We ran DFT-PBE on MnCdZn2O4 (space group Pm) and found that its mean bond length between the Mn site and its 4 nearest neighbours is 2.030 Å.
We ran DFT-r2SCAN on niobium pentoxide (Nb2O5) (space group I4/mmm) and found that its density is 3.347 g/cm3, its average nearest-neighbor distance is 1.908 Å, its a-axis lattice constant is 5.240 Å, its length of lattice vector c is 9.605 Å and its mean bond length between the Nb site and its 5 nearest neighbours is 1.915 Å. When Nb2O5 (phase not stated) is measured, the density is 4.55 g/cm³.
When orthorhombic calcium chloride (space group Pnnm) is calculated with DFT (LDA), the theoretical VBM–CBM gap is 5.06 eV. When it is measured, the band gap is 10.5 eV (single crystal, XPS and quantum yield).
We ran DFT-PBEsol on MnCo2 (space group P-3m1) (-1% uniaxial strain along [1-100]) and found that its theoretical VBM–CBM gap is 0.00 eV.
We ran PET-OMat-S (machine-learned potential) on RuNi2Ge6 (space group P-3m1) and found that its elastic tensor component C44 is 30.16 GPa, its ν (Hill average) is 0.391, its longitudinal wave velocity of the polycrystalline aggregate is 4.456 km/s, its transverse wave speed c_T in a polycrystalline solid is 1.887 km/s and its Debye temperature from elastic constants is 250.8 K.
We ran DFT-PBEsol on anti-bixbyite magnesium phosphide and found that its electron effective mass m* is 0.32 m_e.
When HfPtSe4 (space group C2/m) (+3.6% biaxial strain in the (100) plane) is calculated with PBE+D3(BJ), the volume is 23.5 Å3/atom.
We ran PW91 on Co4AlGe (space group P-6m2) and found that its DOS near E_F (about ±0.2 eV) is 1.604 states/eV per atom, its degree of spin polarisation around E_F is -62.04 % and its maximum local spin moment is 1.041 μ_B.
When quartz (silica) (space group P3121) is calculated with DFT-PBEsol, the ε(0) is 4.6. In the lab, it shows a static permittivity of 4.5 (quartz, approximate).
When InGaO3 (space group R32) (+1% biaxial strain in the (0001) plane) is calculated with DFT-PBEsol, the strain energy is 2.409 meV per atom and the half-trace of the in-plane stress tensor (compression negative) is 3.664 GPa.
When Mg4SeTe3 (space group P3m1) (-1% biaxial strain in the (0001) plane) is calculated with DFT (LDA), the ε(0) is 7.8.
We ran DFT-PBEsol on Pb3Hf2SnO9 (space group Pm) (remark: doubtful: it relaxed to a cell whose proportions differ from the given one's by over 8%) and found that its electron effective mass m* is 0.35 m_e.
When Co3S4 (space group Fd-3m) is calculated with WC, the DOS near E_F (about ±0.4 eV) is 0.610 states/eV per atom.
When Co7Pd3 (space group P3m1) is calculated with DFT-PBEsol, the total magnetic moment per atom is 1.32 μB/atom.
When Li3CuO3 (space group P42/mnm) (+1.5% biaxial strain in the (001) plane) is calculated with DFT-PBE, the a-axis lattice constant is 8.902 Å, the length of lattice vector c is 3.565 Å, the density is 3.112 g/cm3, the average nearest-neighbor distance is 1.895 Å, the shortest bond length from Cu to its first coordination sphere is 1.849 Å and the longest center-to-vertex distance in the Cu coordination polyhedron is 1.899 Å. In experiments on unstrained Li3CuO3 (Li3AuO3 type, P42/mnm), a = 8.71, c = 3.58 Å (powder, X-ray diffraction) and the density is 3.17 g/cm³ (powder).
When Ti3Ta2Al11 (space group P4mm) is calculated with PET-OMAD-S (machine-learned potential) (remark: without LO-TO splitting), the highest-frequency Γ mode without LO–TO splitting is 347 cm⁻¹.
We ran HSE06@PBE on a 2D form of molybdenum diselenide (MoSe2) and found that its valence band maximum below the vacuum level is 5.41 eV.
When FeCo2MnNi4 (space group P-4m2) is calculated with PET-OMat-S (machine-learned potential), the formation enthalpy is -0.06 eV atom⁻¹.
When a 2D form of V2S3Se is calculated with DFT-r2SCAN (remark: doubtful), the valence band maximum below the vacuum level is 5.96 eV.
When YScIn2N4 (space group R-3m) (-4.5% uniaxial strain along [11-20], other dimensions held) is calculated with PBEsol0, the theoretical minimum vertical band gap is 3.634 eV.
When GaAlBN3 (space group P63mc) is calculated with r²SCAN+D3(BJ), the hole conductivity effective mass (directional harmonic mean) is 0.518 m_e.
We ran DFT-PBE on Li2TaNbO6 (space group R3) (at 10 GPa) and found that its volume is 10.4 Å3/atom.
When Sn3Ge (space group P-4m2) (-1.6% biaxial strain in the (001) plane) is calculated with GFN1-xTB (tight binding), the strain energy is 3.090 meV per atom and the half-trace of the in-plane stress tensor (compression negative) is -1.030 GPa.
When SnSi3CGe3 (space group Pmm2) (-1.2% biaxial strain in the (001) plane) is calculated with PET-OMAD-S (machine-learned potential), the strain energy is 2.452 meV per atom and the half-trace of the in-plane stress tensor (compression negative) is -1.724 GPa.